crystal	space group	system	theory	remark	result
amorphous In-Ga-Zn oxide (In:Ga:Zn = 1:1:2)	-	Zn atom (bonded to 4 O; 3.22 Å from the defect) at interstitial H (charge +1; as a hydroxyl; nearest metals Ga at 2.4 Å, Zn at 2.5 Å, Zn at 2.6 Å, Zn at 2.8 Å and Ga at 2.9 Å)	r2SCAN	such values missed their lab check; a learned potential made the glass; the sign means little, as η is near 1	⁶⁷Zn quadrupolar coupling constant C_Q -15.5 MHz; quadrupolar asymmetry 0.98
gaseous GeMeI	-	name: iodo(methyl)germanium	ωB97X-D3(BJ)	-	distance between Ge and C 1.981 Å; distance between Ge and I 2.531 Å; C–Ge–I interatomic angle 96 °
Al(acac)(CH3) adsorbate on the (0001) facet of ruthenium	-	acac: acetylacetonate	optB88-vdW//rev-vdW-DF2	the same calculation in rev-vdW-DF2 missed its lab check	formation energy referenced to solid Al and gas-phase CH4, H2O and H2 1.40 eV
(Y, Al) co-substituted perovskite CaTiO3 (6 Y on Ca sites and 6 Al on Ti sites per 8 formula units)	-	one quasi-random cell, stress-free, space group Pm, pseudocubic axes a ≤ b ≤ c, single domain at 0 K and fixed strain	PBEsol	not checked against measurements; the perovskite cell's tilts and polarity may come from its cation order; r2SCAN+rVV10 overestimates undoped CaTiO3's permittivity	ΔD/(ε0 ΔE) along a between E = ±1 MV/cm 25.5; electric-field-induced polarisation in the a direction at 1 MV/cm 2.17 μC/cm2; Wst (1 MV/cm, E ∥ a) 1.08 J/cm³
the reaction SiH3F* → SiH2F* + H* on Si-terminated CoSi2(111)	-	-	rev-vdW-DF2	this method missed its lab check	activation barrier relative to the adsorbed reactant 0.45 eV; transition-state energy referenced to the vapor-phase reactant 0.19 eV
dehydrated amorphous SiO2 with strained, exposed Si sites and 1.4 free OH/nm²	-	Si atom (bonded to 3 C and N) of intact adsorbed trimethyl(pyrrolidino)silane, surface coverage 0.69 nm⁻²	r2SCAN+rVV10	one small patch, and a learned potential made the glass; the surface is metastable, as it has a lower form	smallest bonded Si–C distance 1.86 Å; longest Si–C bond length 1.87 Å; bonded Si–N distance 1.86 Å; Δz above the uppermost heavy atom of the adsorbate-free surface 1.0 Å
reaction MoO(acac)2(OH)* + H* → MoO(acac)2* + H2O* on Mo(321)	-	acac: acetylacetonate	harmonic transition-state theory on r2SCAN+rVV10//rev-vdW-DF2	the same calculation in rev-vdW-DF2 missed its lab check on barriers; a lower path, on which other bonds change too, may exist; only an estimate, as no saddle converged	200 °C forward rate constant per site at unit coverages, log10(k/s⁻¹) -18.9; 300 °C forward rate constant per site at unit coverages, log10(k/s⁻¹) -13.1; 400 °C forward rate constant per site at unit coverages, log10(k/s⁻¹) -9.0; log10 of the reverse reaction rate per site in s⁻¹ at unit coverages and 300 °C -4.8
near-interface O vacancy in Al2O3/Ge(001)	-	1.4 Å into the amorphous Al2O3 from interface 1, the upper (001) face of Ge against Al2O3, at a site bonded to 1 Al + 1 Ge, Fermi level at the VBM of Ge, against O2 molecules	r2SCAN	one site in one model; includes a wider rearrangement of the stack; the carrier is trapped on other atoms nearby; not checked against measurements	defect formation energy E_f for q = +1 3.04 eV
gas-phase reaction BiCl2(NHMe) → BiCl2 + NHMe	-	-	a collision-limit estimate on ωB97M-V//PBE0-D3(BJ)	not checked against measurements	maximum possible log10 k∞ at 200 °C, k∞ in s⁻¹ -3.8; maximum possible log10 k∞ at 300 °C, k∞ in s⁻¹ 0.2; maximum possible log10 k∞ at 400 °C, k∞ in s⁻¹ 2.9
dissociative attachment process e + FeO(OH) → O + Fe(OH)⁻ in the gas phase	-	-	B2GP-PLYP-D3(BJ)//ωB97X-D3(BJ)	not checked against measurements; a ground state's spin is unsure	minimum energy thermochemically required for the reaction at 0 K 3.36 eV
CuAu-ordered GaAlAs2	P-4m2	Sn on As's site, an ordered alloy	HSE06	a lower state may be missing; not checked against measurements	(−/0) acceptor level above the valence band 0.51 eV; (−/0) acceptor level below the conduction band 1.34 eV
two-atom system of uncharged Nb and Tl in free space	-	lowest electronic state obtained, classical binary collision, repulsive part of the potential only, energy in the centre-of-mass frame	scalar-relativistic CCSD(T)	not checked against measurements	diffusion cross-section Q⁽¹⁾ at E = 100 eV 5.65 Å²
an isolated pair of neutral Sb and Tl atoms	-	lowest electronic state found, relative to the separate atoms	scalar-relativistic CCSD(T)	not checked against measurements; lacks spin-orbit coupling, which matters here	pair interaction energy at an interatomic distance of 2 Å 3.787 eV; pair interaction energy at an interatomic distance of 2.2 Å 0.958 eV; pair interaction energy at an interatomic distance of 2.4 Å -0.435 eV; pair interaction energy at an interatomic distance of 2.6 Å -1.017 eV
gas-phase reaction Zn(C2H5)Cl → ZnHCl + C2H4	-	-	ωB97M(2)//PBE0-D3(BJ)	the same calculation in ωB97M-V missed its lab check on main-group barriers	activation enthalpy of an individual reaction step at 298 K 219.6 kJ/mol
(Ca, Sn)-codoped w-GaN with Ca on 25% and Sn on 25% of cation sites	-	relaxed lattice parameters and positions (zero stress), one Ga24Ca12Sn12N48 SQS, no configurational averaging	HSE06	not checked against measurements	thickness-mode electromechanical coupling coefficient kt² 5.7 %
amorphous mixed oxide of indium, gallium and zinc in the atomic proportions 2:1:1	-	O atom (bonded to 3 In and 1 Zn; 3.33 Å from the defect) at interstitial H (charge -1; as a hydroxyl; nearest metals In at 2.6 Å, In at 2.7 Å, Zn at 2.8 Å, Ga at 2.8 Å and Zn at 3.2 Å)	r2SCAN	not checked against measurements; a learned potential made the glass; it may ionize in a larger cell; metals trap two of the electrons, and in HSE06 such forms are almost never as stable as charge +1; without the cell's charged background, about 0.2 eV higher per unit of positive charge; with the core hole its sign may differ	initial-state ΔBE(O 1s) vs. the O mean in the defect-free film -0.29 eV; O 1s binding energy shift without final-state effects, relative to the same atom in the absence of the defect -0.14 eV
gas-phase dissociation MoCp(OMe)2 → Mo(OMe)2 + Cp	-	-	PBE0-D3(BJ)//ωB97X-D3(BJ)	not checked against measurements; a ground state's spin is unsure	BDE at 0 K 3.79 eV
TS1 (aqueous Si–O cleavage by H2PO4⁻, Si(OH)F2-OSiH3 cluster model of SiO2)	-	3 further explicit waters, etchant at 1 mol/L, associative path; at this point: Si-O forms	B3LYP-D4/C-PCM	-	Si-O bond distance (bond to the leaving group) 1.620 Å; magnitude of the imaginary vibrational frequency 149 cm-1; forming Si–O bond distance 2.293 Å; angle between the incoming and leaving groups at the reaction center 82 °
gas-phase dissociative electron attachment e⁻ + TaCl4(OiPr) → TaCl4⁻ + OiPr	-	-	B2GP-PLYP-D3(BJ)//ωB97X-D3(BJ)	not checked against measurements; a ground state's spin is unsure	minimum energy thermochemically required for the reaction at 0 K 2.70 eV
dissociation of adsorbed SiH2I2 into adsorbed SiH2I and I on the Co/Si-terminated CoSi(100) surface	-	-	harmonic transition-state theory on optB88-vdW//rev-vdW-DF2	the same calculation in rev-vdW-DF2 missed its lab check on barriers; it probably has a faster way to split	log10 of the reverse reaction rate per site in s⁻¹ at unit coverages and 300 °C 8.2; log10 of the reaction probability per gas-surface collision at 300 °C 0.0
3C-SiC	F-43m	interstitial Mo	DD-RSH-CAM	a lower state may be missing; this method missed its lab check on levels	zero-phonon line (ZPL) for electron capture at q = +2 1.50 eV; structural relaxation energy after a defect of charge +2 captures an electron 0.75 eV; average phonon energy ⟨ħω⟩ for electron trapping at a defect of charge +2 55 meV; HR factor S, lower limit (e⁻ capture, charge state +2) 13.6; classical activation energy for non-radiative electron capture by a centre of charge +2 0.18 eV; peak emission energy Eem for electron capture at charge +2 (if radiative) 0.74 eV
Si–Si bond cleavage by aqueous HF2⁻ at the (100)-like SiH(OH)-Si edge site of the H-terminated Si10 cage cluster	-	3 extra explicit H2O, [etchant] = 1 M, associative pathway	PBE0-D3(BJ)/SMD//B3LYP-D4	this method missed its lab check; the change with temperature is unreliable; the vibrations don't confirm a saddle	log10 k (Eyring, per bond, k in s⁻¹, 80 °C, 1 M etchant) 2.3
a-InGaZnO4 (6.9 OH/nm²)	-	reaction HfCl4 → HfCl3* + Cl*, surface cell area 1.16 nm²	ωB97M-V//r2SCAN+rVV10	not checked against measurements; one patch of a glass that a learned potential made; other bonds change too; the slab has a lower form	reaction energy before product desorption, relative to the separated reactants, with the surface annealed -3.40 eV
Ge	Fd-3m, No. 227	substitutional Se solute on the Ge site at a coherent (111) twin boundary, charge state 0	PBEsol on rescaled r2SCAN geometries (VASP)	not checked against measurements	segregation energy at the site closest to the fault plane (negative = bound) -0.096 eV; minimum segregation energy among sites near the fault, negative if attractive -0.170 eV